With rev-vdW-DF2, we obtain for the reaction RuOF4* → RuOF3* + F* on Ru(0001) precovered with 13.8 Al per nm² (1.02 nm² cell) (remark: further bonds break past the saddle) a Ru–F distance in the transition state, breaking bond of 2.35 Å, an imaginary frequency of the transition state (magnitude, rigid slab) of 158 cm-1, a Bader charge on the adsorbate in the transition state (net) of -4.25 e and a ZPE correction to the forward barrier of -0.03 eV.